First-principles data

1. W (100) surface (Pm-3n): the study of adsorption in HSE06+D4 (starting from r²SCAN's structures) HSE06+D4 adsorption energy of hydrogen -1.07 eV, HSE06+D4 adsorption energy of chlorine -2.52 eV, HSE06-D4 adsorption energy of H relative to that of Cl 1.45 eV
2. V₂W₂MoO₁₄ (P1): r²SCAN+D4 net spin moment 0.0 Bohr magnetons per atom
3. Na₅WSbSe₈ (Fdd2): PET-MAD corrected by r²SCAN+rVV10, by classical dynamics Arrhenius barrier E_act for Na diffusion at a vacancy fraction of 2% on Na sites, by MD with a DFT-corrected force field 0.23 eV, log₁₀ D*(Na) (value or upper bound, 600 K, 2% Na vacancies, MD with a DFT-corrected MLIP) -5.35 cm²/s, log₁₀ of the 600 K Na ionic conductivity σ (Na vacancy fraction 2%, may be an upper limit) -0.36 log₁₀ of S/cm
4. TiTaN2 (R3m): DFT (r2SCAN) density ρ 10.46 g/cm³, cohesive energy (E_coh) 7.10 eV/atom, DOS(EF) 0.361 per eV per atom
5. Cu16InB15S32 (P-4): DFT (r2SCAN) density ρ 4.16 g/cm³, energy above the lowest-energy combination of other phases 20 meV/atom, cohesive energy (E_coh) 4.38 eV/atom
6. Li₂Ni₂B (Pbam): DFT (r2SCAN) net spin moment 0.0 Bohr magnetons per atom
7. Hf8B16H (P3m1): DFT (r2SCAN) volume per atom 10 Å^3/atom
8. D019 Co₃Pt: DFT (r2SCAN) shear elastic modulus 97 GPa, Young's modulus E 256 GPa